Simulation summary

- RbH2PO3Te in Cm: PBEsol average electron effective mass 0.60 m_0
- InCu7O4 in C2/m: PBEsol (remark: doubtful: the gap is so narrow that the bands may be inverted) average electron effective mass 0.15 m_0
- LiBaB3S6 in Cc, (001) plane strained biaxially by +1%: PBE (remark: doubtful) average electron effective mass 1.57 m_0
- LiBr in P63/mmc: RPBE+D3 average electron effective mass 0.37 m_0
- Na3V6N11 in P4bm: r2SCAN+D3(BJ) average electron effective mass 1.57 m_0
- gamma-HMnO2 in P21/c, at 8 GPa: MS2 average electron effective mass 1.64 m_0
- β-Zn2V2O7: LDA average electron effective mass 1.29 m_0
- CsYCdSe3 in Cmcm: r2SCAN (remark: doubtful) average electron effective mass 0.62 m_0
- Al2SeS in P3m1, +4.5% biaxial strain in the (0001) plane: r2SCAN+D3(BJ) average electron effective mass 0.47 m_0
- MgCdZn2O4 in Pmm2, (100) plane strained biaxially by -3%, remaining dimensions unchanged: LDA average electron effective mass 0.18 m_0
- Y3CCl5 in P-62m: PBEsol average electron effective mass 0.38 m_0
- HfZr2SiO8 in C2/m: SCAN average electron effective mass 0.73 m_0
- LaAgOSe in P3m1: r2SCAN+D3(BJ)-ATM average electron effective mass 0.18 m_0
- Y3BiO4Se2 in Amm2, (010) plane strained biaxially by -1%: r2SCAN average electron effective mass 0.91 m_0
- In2AlGaO6 in R3, (0001) plane strained biaxially by -3%: PBE average electron effective mass 0.24 m_0
- Y2Hf2O7 pyrochlore, +1% axial strain in the [110] direction: PBE (remark: doubtful: the differences between the cells may be largely numerical noise or rounding) average electron effective mass 0.64 m_0
- In3Li5O4 in Pm: PBE (remark: doubtful) average electron effective mass 0.61 m_0
- CdZnTe2 in P3m1, +1% biaxial strain in the (0001) plane: PBE average electron effective mass 0.07 m_0
- BaCaTi2O6 in Amm2, (001) plane strained biaxially by -1.5%, remaining dimensions unchanged: r2SCAN average electron effective mass 0.66 m_0
- Li3AlAs2Mo2O14 in P-1: PBE average electron effective mass 2.42 m_0
- Pb2ScNbO6 in P4/mmm: GLLB-SC (remark: doubtful) average electron effective mass 0.59 m_0
- Mg2Zn2S3Se in Amm2, (100) plane strained biaxially by +1%: PBE average electron effective mass 0.19 m_0
- Pb3SnTi2O9 in Cmmm: LDA average electron effective mass 1.10 m_0
- wurtzite CdTe, (0001) plane strained biaxially by -1%: PBE average electron effective mass 0.06 m_0 [experiment: unstrained CdTe (cubic, F-43m): electron mass = 0.096 m_e]